When a free-standing rutile (P42/mnm) TiO2(110) slab with 4 cation layers (2×1 slab, coverage of 2 HF per 38 Å² on each face) is calculated with r2SCAN+rVV10 (remark: not checked against measurements), the longitudinal surface stress along the 5.90 Å edge of the surface cell (negative if compressive) is 0.14 N/m, the surface stress component perpendicular to the 5.90 Å axis (positive in tension) is 0.85 N/m and the magnitude of the shear component of the surface stress along the 5.90 Å axis is 0.00 N/m.

When Pt on Ga's site in wurtzite GaN in P63mc (net spin 1 μB at charge +2 and 2 μB at charge +1) is calculated with HSE06 (remark: such values missed their lab check), the spectral width of the emission at T = 0 K (e⁻ capture, initial q = +2) is 0.37 eV.

When an O atom (bonded to 4 In at 2.10 to 2.22 Å) in amorphous phase of In-Ga-Zn-O with 3:1:2 cation stoichiometry (pristine structure from quench run 1) is calculated with LAK on r2SCAN geometries (remark: such values missed their lab check; a learned potential made the glass), the C_Q(¹⁷O) is -1.62 MHz.

When pseudomorphic Pb on a MoS2 monolayer (3 ML) is calculated with r2SCAN+rVV10, the E_vac − EF is 4.07 eV, the shortest adlayer–S(substrate) interatomic distance, first adlayer is 3.61 Å, the mean Bader charge per first-layer atom is 0.08 e and the magnitude of the Hirshfeld spin population N↑ − N↓ per atom in the top layer is 0.00 μ_B.

When an isolated pair of neutral Ti and Tl atoms (lowest electronic state found, relative to the separate atoms) is calculated with scalar-relativistic Hartree-Fock (remark: not checked against measurements; lacks spin-orbit coupling, which matters here), the interaction potential at an internuclear distance of 1 Å is 186.0 eV, the interaction potential at an internuclear distance of 1.1 Å is 124.0 eV, the interaction potential at an internuclear distance of 1.2 Å is 84.32 eV, the interaction potential at an internuclear distance of 1.3 Å is 58.20 eV, the interaction potential at an internuclear distance of 1.4 Å is 40.68 eV and the interaction potential at an internuclear distance of 1.5 Å is 28.74 eV.

When the gas-phase ion-pair formation e⁻ + ZnCl2(CO) → ZnCl2⁻ + CO⁺ + e⁻ is calculated with PBE0-D3(BJ)//ωB97X-D3(BJ) (remark: not checked against measurements), the thermochemical reaction threshold ΔE(0 K) is 13.02 eV.

When an Al vacancy defect in titanium trialuminide in I4/mmm (Al 2b site, D0_22 structure) is calculated with RPBE + dilute-defect thermodynamics (remark: not checked against measurements), the low-T effective defect formation energy, E_f^eff, for the on-stoichiometry crystal is 2.09 eV.

We ran r2SCAN on Ge-doped Σ7 (21-30)[0001] symmetric tilt grain boundary of hcp Ru (solute on the most highly compressed Ru site, 0.61 nm² of boundary per solute atom) (remark: this method missed its lab check) and found that its segregation energy relative to a substitutional site in bulk Ru (negative = favorable segregation) is -1.00 eV.

When the reaction Ir(hfac)* → Ir* + hfac* on Ir(111) (hfac: hexafluoroacetylacetonate) is calculated with r2SCAN+rVV10//rev-vdW-DF2 (remark: this method puts whole depositions too far uphill), the ΔE_rxn (species adsorbed separately) is 0.17 eV.

When CC(O)CHC(C)O* → CC(O)CHCO* + C* on Rh(211) is calculated with harmonic transition-state theory on optB88-vdW//rev-vdW-DF2 (remark: the same calculation in rev-vdW-DF2 missed its lab check on barriers; a much lower path may exist), the log10(kf/s⁻¹) at 200 °C is -0.6, the log10(kf/s⁻¹) at 300 °C is 2.1, the log10(kf/s⁻¹) at 400 °C is 3.9 and the log10 kb (s⁻¹ per site, unit coverages) at 300 °C is 0.6.

When the removal of one surface atom as GeH2(g) on Si0.5Ge0.5(100)-(2×1), with one H on each dimer atom, after adsorbing 4.9 HCl per nm² (lateral cell area of 1.23 nm²) is calculated with r2SCAN+rVV10 (remark: not checked against measurements; a rebuilt layer, which a real surface needn't reach; an upper bound; one random arrangement of the alloy), the removal energy of the most easily removed site found, with surface species providing any ligands is 3.76 eV.

We ran r2SCAN ΔSCF on r2SCAN+rVV10 geometries on an N atom (in C8H25N4Zr; bonded to 2 C and Zr; one of 3 alike) of reacted Zr(NMe2)4 (turned into C8H25N4Zr (with H from the slab, on O)) on (OH + H)/Si(100)-(2×1) (one pair per dimer, all OH on one side of the row) (0.85 nm⁻² coverage) (remark: its lab check passed, but had no case like this; other products may be lower) and found that its EB(N 1s) (adsorbate-free surface E_vac = 0, calibrated to one experimental line) is 402.36 eV.

When an O atom (of a hydroxyl; neighbours Zn at 2.00 Å (which has 4 O), In at 2.18 Å (6 O), In at 2.26 Å (6 O); H at 1.011 Å; 1.01 Å from the defect) at interstitial H (charge +1; as a hydroxyl; nearest metals Zn at 2.3 Å, In at 2.6 Å, In at 2.7 Å, In at 2.8 Å and In at 2.8 Å) in a-In-Zn-O (cation ratio In:Zn = 2:1) is calculated with HSE06 ΔSCF on r2SCAN geometries (remark: a learned potential made the glass; without the cell's charged background, about 0.2 eV higher per unit of positive charge), the O 1s BE shift vs. mean O BE of the defect-free film is 1.27 eV.

We ran r2SCAN on Bi on Si's site next to a vacancy of Si in 4H-SiC in P63mc (in the lowest form on its migration path) (remark: a rival form or path lies close; not checked against measurements) and found that its defect relaxation volume in charge state +1 at EF = E_VBM is 2.0 Å^3 and its relaxation volume at charge +1, Fermi level at the bottom of the conduction band is 2.4 Å^3.

We ran HSE06+rVV10 on r2SCAN+rVV10 geometries on one potassium atom on an unsupported 1T-phase HfSe2 monolayer with one selenium vacancy on the upper side (landing site when arriving from above, periodic 47-atom sheet) and found that its E_HOMO vs. vacuum level on the side with the atom is -4.27 eV and its energy of the lowest unoccupied state referenced to the atom-side vacuum level is -4.02 eV.

We ran harmonic transition-state theory on RPBE//rev-vdW-DF2 on the reaction Ni(iPr-amd)2* → Ni(CH3CH(CH2)NC(CH3)NCH(CH3)CH3)(iPr-amd)* + H* on Al/Ni-terminated NiAl(110) precovered with 8.5 H per nm² (1.64 nm² cell, iPr-amd: N,N'-diisopropylacetamidinate) (remark: may be too fast, as any rise to the separated fragments isn't counted; the reactant is unbound in this method, so this means little) and found that its log10(kf/s⁻¹) at 200 °C is 2.3, its log10(kf/s⁻¹) at 300 °C is 4.3 and its log10(kf/s⁻¹) at 400 °C is 5.8.

When BN in F-43m (in tension along [111], other stresses relaxed) is calculated with r2SCAN, the [1-10] lateral strain at a longitudinal tensile strain of 1% is -0.1 %, the [1-10] lateral strain at a longitudinal tensile strain of 2.5% is -0.2 %, the [1-10] lateral strain at a longitudinal tensile strain of 5% is -0.3 %, the [1-10] lateral strain at a longitudinal tensile strain of 7.5% is -0.5 %, the [1-10] lateral strain at a longitudinal tensile strain of 8.8% is -0.6 % and the [1-10] lateral strain at a longitudinal tensile strain of 9.5% is -0.6 %.

When an H atom (neighbours Ga at 1.57 Å (which has 3 O), In at 2.38 Å (5 O); nearest O at 2.50 and 2.77 Å) at an O vacancy holding two H (charge +2; as one H on metal and a hydroxyl; the missing O was bonded to 3 In and 1 Ga; nearest metals Ga at 1.8 Å, In at 2.3 Å, In at 2.5 Å, In at 2.5 Å and Ga at 3.6 Å) in amorphous phase of In-Ga-Zn-O with 2:1:2 cation stoichiometry is calculated with HSE06 on r2SCAN geometries (remark: such values missed their lab check, which had only other elements; a learned potential made the glass), the C_Q (e²qQ/h) of ²H is 0.073 MHz and the electric-field-gradient (EFG) asymmetry η is 0.04.

When the Zr-H pair (Zr_Al–H_i) in α-alumina in R-3c (charge -1, C3 symmetry, local vibrational mode: the 2nd highest of 2, 2-fold degenerate) is calculated with r2SCAN, the wave number within the harmonic approximation is 1201 cm^-1, the ω_harm (reduced displacement set for functional comparison) is 1209 cm^-1 and the harmonic vibrational frequency of the deuterated defect (H → D) is 890 cm^-1.

We ran r2SCAN+rVV10//rev-vdW-DF2 on the dissociation of adsorbed CH3NC into adsorbed CH2NC and H on the Al/Ir-terminated IrAl(110) surface (remark: not checked against measurements) and found that its ΔE_rxn (species adsorbed separately) is 0.20 eV.

When the reaction CHCHO* → HCO* + CH* on Mo(110) is calculated with RPBE//rev-vdW-DF2, the transition-state energy relative to the adsorbed reactant is 0.71 eV.

When a pair of neutral Ne and Pd atoms in vacuum (for the lowest-energy unrestricted determinant found) is calculated with scalar-relativistic r2SCAN, the ⟨S²⟩ value at R = 1.1 Å is 0.00, the ⟨S²⟩ value at R = 1.2 Å is 0.00, the ⟨S²⟩ value at R = 1.3 Å is 0.00, the ⟨S²⟩ value at R = 1.4 Å is 0.00, the ⟨S²⟩ value at R = 1.5 Å is 0.00 and the ⟨S²⟩ value at R = 1.6 Å is 0.00.

When an interstitial O2 molecule in amorphous In-Ga-Zn oxide (In:Ga:Zn = 4:2:3) (EF = EC, O2 gas reference) is calculated with HSE06 (remark: a learned potential made the glass; not checked against measurements, and a related check on crystals missed; without dispersion), the s.d. of the q = -1 defect formation energy (DFE) among sites next to voids is 0.49 eV, the s.d. of the q = -2 defect formation energy (DFE) among sites next to voids is 0.73 eV and the s.d. of the q = 0 defect formation energy (DFE) among sites next to voids is 0.39 eV.

We ran r2SCAN on Cu migration by the interstitial mechanism in NiSi in Pnma (axes b < a < c) and found that its Q_Bader(Cu), lowest-energy state is -0.07 e, its magnetic moment of Cu in the lowest-energy state is 0.0 μ_B, its relaxation volume in the lowest-energy state is 15.6 Å^3, its shortest Cu-Si distance in the lowest-energy state is 2.33 Å and its shortest Cu-Ni distance in the lowest-energy state is 2.46 Å.

We ran r2SCAN+rVV10 on zinc- and silicon-codoped wurtzite AlN, with 8.33% and 8.33% of cation sites occupied, respectively ((0001) thin film under -3% biaxial strain, one quasirandom Al40Zn4Si4N48 supercell) (remark: not checked against measurements) and found that its piezoelectrically stiffened longitudinal sound velocity along the c axis is 11.34 km/s.

When a Te substitutional in germanium-I (+2 charge state, excluding phonon scattering by free carriers) is calculated with r2SCAN + T-matrix and Boltzmann transport (remark: this method missed its lab check on dopants that give free carriers), the defect concentration giving ΔκL/κL,0 = −10% at room temperature is 2.2e+19 cm^-3 and the defect concentration giving ΔκL/κL,0 = −50% at room temperature is 3.8e+20 cm^-3.

When a pair of neutral Mn and Fe atoms in vacuum (for the lowest-energy unrestricted determinant found) is calculated with scalar-relativistic PBE0 (remark: unlike r2SCAN's), the Nα − Nβ at R = 1.2 Å is 1, the Nα − Nβ at R = 1.3 Å is 1 and the Nα − Nβ at R = 1.4 Å is 1.

When thermal ALD of RhAl on Al/Rh-terminated RhAl(110) from [RhCl(PF3)2]2, then AlH(CH3)2 (doses: 10 Pa for 2 s then 100 Pa for 10 s, with 5 s purges) is calculated with a mean-field microkinetic model on rev-vdW-DF2 (worse than guessing on published processes) (remark: this model missed its lab check; growth from the precursor alone may be false; growth, with solid C favoured; the co-reactant alone keeps depositing its own metal), the net growth per cycle (GPC) of Al at 300 °C is 31 atoms/nm² and the net growth per cycle (GPC) of Rh at 300 °C is 23 atoms/nm².

We ran RPBE on rescaled r2SCAN geometries on a self-supporting film (orientation (111), thickness 3.1 nm) of copper in Fm-3m (15 layers of atoms, upper face decorated with ordered hydrogen adatoms (9 nm⁻²), J ∥ [1-21], T = 300 K) (remark: not checked against measurements) and found that its width-normalized ballistic conductance at ΔEF = -0.2 eV is 36.4 G₀/nm, its width-normalized ballistic conductance at ΔEF = -0.1 eV is 35.8 G₀/nm, its width-normalized ballistic conductance at ΔEF = +0.1 eV is 33.7 G₀/nm and its width-normalized ballistic conductance at ΔEF = +0.2 eV is 33.6 G₀/nm.

We ran HISS on an As dangling bond (backed by one Al, one Ga and one In) with added F near the interface of Al2O3 on As-terminated In0.5Ga0.5As(001) (site in In0.5Ga0.5As, distance to interface 2 = 0.8 Å, lower (001) face with As termination, next to Al2O3) (remark: one site in one model; the defect moves or rebonds away from this site; the site was built around H, so may be tight; a lower structure may be missing; the passivant doesn't stay bonded at the defect; not checked against measurements) and found that its Eb vs. free F atom (EF = EV of In0.5Ga0.5As, positive when bound) is 3.50 eV and its E_bind(F) (isolated-atom reference, exothermic positive, EF at midgap of In0.5Ga0.5As) is 4.34 eV.

When the C-H pair (C_N–H_i) in 2H-aluminum nitride (most stable geometry for each charge state) is calculated with DD-r2SCAN (remark: not checked against measurements), the (0/+) thermodynamic transition level above the valence band edge is 1.01 eV, the ∂(ε(+1/0) − E_VBM)/∂P is -5 meV/GPa and the d(EC − ET)/dp, +1/0 level is 49 meV/GPa.

When a N antisite on the O site in disilicon dinitride oxide in Cmc21 (charge 0, spin 1/2, about Cs symmetry, nucleus: N with 3 Si at 1.72 Å, 2.65 Å from the atom with the most spin, mean of 2 alike) is calculated with r2SCAN on HSE06 geometries, the ¹⁴N nuclear quadrupole coupling constant is -1.75 MHz and the integrated spin magnetization in the atom's Voronoi volume is 0.061 electrons.